Computed values

According to r2SCAN meta-GGA, N3 O1 Ti5 (space group R3m) has a theoretical band-gap energy of 0.00 eV.

According to r2SCAN+U, Ge2 Mo1 O6 (space group P4₂/mnm) has a theoretical band-gap energy of 1.49 eV.

According to r2SCAN+rVV10, Fe2 P2 Th1 (space group Pnma) has a theoretical band-gap energy of 0.47 eV.

At the r2SCAN meta-GGA level, Na3Ga3SiSe8 (space group P4/nbm) shows a theoretical band-gap energy of 2.11 eV.

According to r2SCAN+rVV10, Bi1 Li3 Mg2 O6 (space group Fddd) has a theoretical band-gap energy of 2.84 eV.

According to HSE06 hybrid DFT, MgGaSbTe (space group R3m) has a theoretical band-gap energy of 1.10 eV.

At the HSE06+D3 level, Ag1 B1 O2 (space group I4̄2d) shows a theoretical band-gap energy of 2.93 eV.

At the r2SCAN meta-GGA level, Cu4 Ga1 O24 Ru4 Ti3 (space group Immm) shows a theoretical band-gap energy of 0.00 eV.

At the HSE06 hybrid DFT level, P2 S5 Si4 (space group P4₂/mcm) shows a theoretical band-gap energy of 3.52 eV.

According to r2SCAN meta-GGA, Bi6 O4 Sr13 (space group Cm) has a theoretical band-gap energy of 1.01 eV.

At the HSE06 hybrid DFT level, ordered Sn₀.₅Ge₀.₅Te (space group Pm) shows a theoretical band-gap energy of 0.25 eV.

According to r2SCANh, GaSiS3 (space group P1) has a theoretical band-gap energy of 3.85 eV.

At the HSE06 hybrid DFT level, Ca2 N2 Sr1 (space group P3̄m1) shows a theoretical band-gap energy of 2.61 eV.

At the HSE06+D3 level, B15 N16 P1 (space group C2) shows a theoretical band-gap energy of 3.68 eV.

According to HSE06 hybrid DFT, Ca1 O5 Pb1 Si1 (space group C2/c) has a theoretical band-gap energy of 3.33 eV.

At the HSE06 hybrid DFT level, Na2LiSn3N3 (space group P31m) shows a theoretical band-gap energy of 1.80 eV.

According to HSEsol, Ag1 Cl32 Cs15 I16 Pd8 (space group C2) has a theoretical band-gap energy of 1.82 eV.

According to HSE06 hybrid DFT, Ag3 As1 Mg2 O6 (space group C2/m) has a theoretical band-gap energy of 2.17 eV.

At the r2SCAN meta-GGA level, ScSnO2 (space group R-3m) shows a theoretical band-gap energy of 0.00 eV.

According to r2SCANh, Y7Sc4SbN12 (space group P3m1) has a theoretical band-gap energy of 0.48 eV.

At the r2SCANh level, Cu15In8Al8RhS32 (space group P2) shows a theoretical band-gap energy of 1.72 eV.

At the r2SCAN meta-GGA level, B1 N1 Ni1 Sr1 (space group P4/nmm) shows a theoretical band-gap energy of 0.00 eV.

According to r2SCAN meta-GGA, Co10Pt20BP4 (space group P4/m) has a theoretical band-gap energy of 0.00 eV.

At the r2SCAN+U level, B1 Co35 O36 (space group Pm) shows a theoretical band-gap energy of 0.00 eV.